r2SCAN ΔSCF on r2SCAN+rVV10 geometries run on dimer-reconstructed Si0.5Ge0.5(100) bearing OH on Si and H on Ge in all dimers, in an alternating left-right pattern along the row, Mo atom (in Cl2HMoO2; bonded to 2 O, H and 2 Cl, and to Ge of the surface) of reacted MoO2Cl2 (split into Cl2MoO (on Ge and H) and O (on Ge and Si)), surface concentration Γ = 0.82 nm⁻² (remark: its lab check passed, but had no case like this; one random arrangement of the alloy; its calibration, in a metal, may not carry over; other products may be lower; less sure, as electrons probably drifted into a level that the hole pulls down; less sure for a transition metal in a compound) finished: Mo 3d5/2 core-level binding energy (CLBE, from the surface's pre-adsorption vacuum level, aligned to one measured peak) = 234.53 eV
r2SCAN+rVV10//rev-vdW-DF2 run on H transfer to the surface (Si3H8* → SiH3SiH2SiH2* + H*) on the Si-terminated (112) slab of tetragonal MoSi2 with a preadsorbed O layer of 12.1 atoms nm⁻², lateral cell area: 1.24 nm² (remark: the same calculation in rev-vdW-DF2 missed its lab check on clean surfaces' barriers; the layer has a lower arrangement that the search missed; the surface itself rearranges; may include a further rebuilding of the surface; the saddle is mainly another motion than the bond's breaking; it binds differently on the clean surface) finished: change in apparent activation energy relative to the clean surface, both measured from the gas phase = 0.09 eV
HSE06 on r2SCAN geometries run on amorphous In-Ga-Zn-O (In:Ga:Zn = 1:3:6), O atom (bonded to 1 Ga and 2 Zn; 2.73 Å from the defect) at an O vacancy (charge 0; the missing O was bonded to 2 Ga and 1 Zn; nearest metals Ga at 1.3 Å, Ga at 1.7 Å, Zn at 2.3 Å, Ga at 3.1 Å and Zn at 3.1 Å) (remark: such values missed their lab check; a learned potential made the glass) finished: C_Q(¹⁷O) = 5.82 MHz
HSE06 ΔSCF on r2SCAN geometries run on amorphous InGaZnO4, In atom (with a share of the trapped electrons; neighbours O at 2.08, 2.18, 2.21 and 2.27 Å; nearest metal Zn at 3.02 Å; 1.75 Å from the defect) at an O vacancy (charge 0; the missing O was bonded to 3 In; nearest metals In at 1.7 Å, In at 1.8 Å, In at 2.1 Å, Zn at 3.1 Å and In at 3.2 Å) (remark: not checked against measurements; a learned potential made the glass) finished: In 3d XPS binding energy shift vs. the mean over In atoms in the defect-free film = -0.47 eV
HSE06 on r2SCAN+rVV10 geometries run on anatase TiO2:Be,Sb (1 Be and 2 Sb at Ti sites, 8-formula-unit cell), lowest-energy configuration found, zero stress (remark: the same calculation in r2SCAN+rVV10 missed its lab check; the rutile cell is partly reconstructed; these methods wrongly put other TiO2 phases below rutile) finished: ΔE_tot w.r.t. the rutile-type phase = 48.3 meV per formula unit
HSE06 run on Si, hafnium interstitial (Hf_i), charge 0, spin 1, about C3v symmetry, nucleus: Si with 4 Si at 2.33 to 2.48 Å and 1 Hf at 2.82 Å, 2.82 Å from the atom with the most spin, mean of 3 alike (remark: the ground state is unsure; sensitive to the k-mesh; the isotropic part lacks core polarization) finished: isotropic ²⁹Si hyperfine parameter A_iso = 2.40 MHz, ²⁹Si anisotropic hyperfine parameter b (with A∥ = a + 2b) = -2.14 MHz
r2SCAN with spin–orbit coupling run on Sc3SnC (Pm-3m), r2SCAN structure finished: ρλ at constant λ = 19.8 ×10⁻¹⁶ Ω m²
HSE06-D3(BJ)//r2SCAN+rVV10 run on amorphous SiO2 with 4.1×10¹⁴ OH/cm², reaction [C5H9O2]* + HfCp(NMe2)3 → NMe2* + [C5H9O2]Hf(C5H5)(NMe2)2 (HfCp(NMe2)3 = (cyclopentadienyl)tris(dimethylamido)hafnium) at a full inhibitor layer of pivalic acid (bound by tBuCOOH + OH* → C5H9O2* + H2O; 2.8 per nm²), slab cell with a surface area of 1.45 nm² (remark: not checked against measurements; one patch of a glass that a learned potential made; the slab has a lower form) finished: ΔE_rxn (separated reactants → adsorbed products) = -1.09 eV, reaction energy including product desorption, relative to the separated reactants = -0.85 eV
transition-state theory on optB88-vdW//r2SCAN+rVV10 run on clean ruthenium (0001) surface, reaction SiMe3(NHSiMe3) → hmds* + H* (by N-H scission; SiMe3(NHSiMe3) = hexamethyldisilazane), A = 1.01 nm², P = 10 Pa (remark: r2SCAN+rVV10 missed its lab check on sticking probabilities; assumes that the H is carried off; with estimated vibrations) finished: log10 of the net rate per site in s⁻¹ at 150 °C, ignoring competing reactions = -5.7, log10 of the net rate per site in s⁻¹ at 250 °C, ignoring competing reactions = -5.2, log10 of the net rate per site in s⁻¹ at 350 °C, ignoring competing reactions = -4.8, log10 of the net rate per site in s⁻¹ at 450 °C, ignoring competing reactions = -4.5
rev-vdW-DF2 run on reaction TaCp(CO)2* → TaCp(CO)* + CO* on Al-terminated Al3Ta(110) (remark: this method puts whole depositions too far uphill) finished: ΔE of reaction with adsorbates at infinite separation = 0.16 eV
optB86b-vdW on r2SCAN geometries run on Nb4N3 (I4/mmm), Al migration by the vacancy mechanism, on Nb's site, paired with a vacancy of Nb (remark: the same calculation in r2SCAN missed its lab check) finished: activation energy of diffusion at a fixed vacancy concentration = 3.18 eV
r2SCAN+rVV10 run on H2O on AlN(10-10) with OH on all top Al sites and H on all top N sites, one per site, associative (non-dissociative) adsorption at 1.08 nm⁻² (remark: the surface is metastable, as it has a lower form) finished: net Bader charge of the adsorbate = -0.02 e, vacuum level shift upon adsorption = -0.21 eV
transition-state theory on rev-vdW-DF2//r2SCAN+rVV10 run on a-Si3N4 with 4.3 NH2/nm² and 4.3 NH/nm², reaction [C11H19O2]* + Hf(NMe2)4 → NMe2* + [C11H19O2]Hf(NMe2)3 (Hf(NMe2)4 = tetrakis(dimethylamido)hafnium) at a full inhibitor layer of 2,2,6,6-tetramethyl-3,5-heptanedione (enol) (bound by Hthd + NH2* → C11H19O2* + NH3; 1.7 per nm²), less one molecule per cell,, A = 1.16 nm², P = 10 Pa (remark: not checked against measurements; from a constrained structure, not a true saddle; its edge-sharing tetrahedra may be unusually reactive; one patch of a glass that a learned potential made; other bonds change too; the final products' energy is unknown; the reference layer relaxed to a lower form; the slab has a lower form; with estimated vibrations) finished: log10 of the net rate per site in s⁻¹ at 150 °C, ignoring competing reactions = -57.3, log10 of the net rate per site in s⁻¹ at 250 °C, ignoring competing reactions = -47.9, log10 of the net rate per site in s⁻¹ at 350 °C, ignoring competing reactions = -41.4
optB88-vdW on rev-vdW-DF2 geometries run on bare Co(0001), ordered monolayer of the carboxylic acid C3H6O2 (R-COOH → RCOO* + ½ H2, R = ethyl), 4.76 molecules per nm², 1 per cell (remark: not checked against measurements; uncertain by about 0.2 μB) finished: change in spin moment of the ferromagnetic slab upon adsorption = -0.1 μB per molecule
r2SCAN+rVV10 run on SiH3(NiPr2) adsorbed at the fluorinated (-111) face of monoclinic ZrO2, 18.0 F per square nanometre, associative (non-dissociative) adsorption at 0.75 nm⁻² (remark: not checked against measurements; the surface is metastable, as it has a lower form; a bond of the surface opens) finished: adsorption energy (negative if bound) = -0.88 eV
HSE06 run on 4H-SiC (P6_3mc, no. 186), arsenic-vacancy pair (As_Si–V_C), at the h site of Si and the k site of C, spin moment 0 μB in charge state +3 and 1 μB in charge state +2 (remark: the pair isn't bound at some charges; such energies were too low in their lab check) finished: E_em^vert (e⁻ capture, initial q = +3) = 1.87 eV, vertical photoionisation energy for electron release from charge state +2 = 2.91 eV, vertical photoluminescence energy for hole capture at charge +2 = 0.23 eV, vertical optical ionization energy, hole to the valence band, initial charge state +3 = 1.27 eV